At the r2SCAN+rVV10 level, the (101) surface of SnSbSe3 in P21/m (ending in SnSe over Se) shows a mean in-plane tensile surface stress of -0.4 N/m. At the DFT-r2SCAN level, a (1 1 0)-oriented Ca<sub>2</sub>N<sub>2</sub>Zn surface in I4/mmm, no. 139 (Ca2N2Zn termination above Ca2N2Zn) shows a mean in-plane tensile surface stress of 1.4 N/m. At the DFT-r2SCAN level, a (1 0 0)-oriented Rh<sub>4</sub>Si<sub>2</sub>Y surface in Pnma, no. 62 (Rh termination above Y) shows a mean in-plane tensile surface stress of 3.0 N/m. At the DFT-r2SCAN level, a (1 0 0)-oriented L21 GaPd<sub>2</sub>Sc surface (a half-occupied layer of Pd termination above ScGa) shows a mean in-plane tensile surface stress of 1.6 N/m. According to r2SCAN+rVV10, a (0001)-oriented Eu<sub>2</sub>IP surface in R-3m, no. 166 (a half-occupied layer of I termination above Eu) has a mean in-plane tensile surface stress of 0.0 N/m. At the r2SCAN+rVV10 level, a (0 1 0)-oriented Hg<sub>2</sub>MgTe<sub>3</sub> surface in Cmc2<sub>1</sub>, no. 36 (Hg2MgTe3 termination above Hg2MgTe3) shows a mean in-plane tensile surface stress of 0.2 N/m. According to r2SCAN+U+rVV10, a (0 1 0)-oriented AuCoF<sub>6</sub> surface in P-1, no. 2 (F termination above F and F) has a mean in-plane tensile surface stress of 0.0 N/m. According to DFT-r2SCAN, the (11-20) surface of LaAgZnAs2 in P3m1 (ending in LaAgZnAs2 over LaAgZnAs2) has a mean in-plane tensile surface stress of 0.6 N/m. At the DFT-r2SCAN level, a (1 0 1)-oriented ThCr2Si2-type HoIr<sub>2</sub>Si<sub>2</sub> surface (a half-occupied layer of Ho termination above Ir) shows a mean in-plane tensile surface stress of 0.1 N/m. At the DFT-r2SCAN level, a (2 0 -1)-oriented Co<sub>3</sub>Si<sub>4</sub> surface in C2/m, no. 12 (Si termination above Si and Co) shows a mean in-plane tensile surface stress of 2.1 N/m. At the r2SCAN+rVV10 level, a (0 1 0)-oriented C<sub>4</sub>H<sub>8</sub>Li<sub>2</sub>O<sub>8</sub> surface in P-1, no. 2 (a half-occupied layer of H termination above a half-occupied layer of Li, O, a half-occupied layer of H and O) shows a mean in-plane tensile surface stress of 0.0 N/m. According to DFT-r2SCAN, a (2 1 1)-oriented surface of columbium (Nb) (a half-occupied layer of Nb termination above Nb) has a mean in-plane tensile surface stress of 2.5 N/m. At the DFT-r2SCAN level, a (1 1 0)-oriented β-bismuth tetratitanate surface (Bi termination above O) shows a mean in-plane tensile surface stress of 1.0 N/m. At the r2SCAN+rVV10 level, a (0 1 0)-oriented AuClTe<sub>2</sub> surface in Cmcm, no. 63 (Cl termination above 2 Te) shows a mean in-plane tensile surface stress of 0.5 N/m. At the DFT-r2SCAN level, a (0 0 1)-oriented B<sub>3</sub>Pt<sub>4</sub> surface in C2/c, no. 15 (a half-occupied layer of B termination above Pt) shows a mean in-plane tensile surface stress of -0.1 N/m. At the DFT-r2SCAN level, a (1 0 1)-oriented Cu<sub>2</sub>LuSi<sub>2</sub> surface in I4/mmm, no. 139 (a half-occupied layer of Lu termination above Cu) shows a mean in-plane tensile surface stress of 0.5 N/m.